First-principles data

Compound & Symmetry & System & Theory & Remark & Average electron effective mass [mₑ] \\
\hline
Sb2S3 & R-3m & free-standing 2D crystal, 2 layers & LDA & - & 0.14 \\
matlockite-type BaFCl & P4/nmm & - & PBE & - & 0.58 \\
hafnium tin carbide (HfSn5C6) & P31m & - & PBEsol & doubtful & 0.42 \\
Ga3Se2S & Cm & - & PBE+D3(BJ) & - & 0.14 \\
Al2Ga4P2As3Sb & Cm & - & PBEsol & - & 0.12 \\
scandium indium nitride (Sc5InN6) & C2/m & - & WC & - & 0.27 \\
Ga2TeS & R3m & - & PBEsol+D3 & - & 0.20 \\
MgGe3O4 & Amm2 & - & rVV10 & - & 0.45 \\
YNbO4 & P21 & - & PBE & - & 2.04 \\
nickel titanium chloride (NiTiCl6) & R3 & free-standing 2D crystal, 1 layer & PBE+D3(BJ) & doubtful & 7.11 \\
In6Te3Se2S & Cm & - & r²SCAN & - & 0.08 \\
BN & Fmm2 & free-standing 2D crystal, 2 layers & LDA & - & 0.44 \\
hafnium zirconium nitride (Hf5ZrN8) & R-3m & - & PBEsol & - & 0.25 \\
aluminum gallium chloride (AlGaCl6) & C2 & - & PBEsol+D3 & - & 1.99 \\
beta-GaS & P63/mmc & - & r2SCAN+D3(BJ) & - & 0.55 \\
lead oxide (PbO) & Pmn2_1 & free-standing 2D crystal, 3 layers & PBE+D3(BJ) & doubtful: the k-points may have missed a band edge, or a crossing of bands & 0.26 \\
GeC3Si4O16 & C2 & - & PBE & - & 0.79 \\
PbCaZrTiO6 & I-4 & - & r²SCAN & - & 1.04 \\
AlGa3As3Sb & Pmm2 & - & r²SCAN & doubtful & 0.15 \\
barium strontium fluoride (BaSrF4) & Pmn2_1 & - & PBE & - & 0.48 \\
Sb2Se3 & Pnma & free-standing 2D crystal, 1 layer & RPBE+D3 & - & 0.14 \\
gallium aluminum indium antimonide (GaAl2In2Sb5) & Cm & - & PBE+D4 & - & 0.03 \\
yttrium aluminum gallium nitride (YAl4GaN6) & C2 & - & PBE & - & 0.29 \\
yttrium indium nitride (Y2InN3) & Pmmm & - & LDA & - & 0.13 \\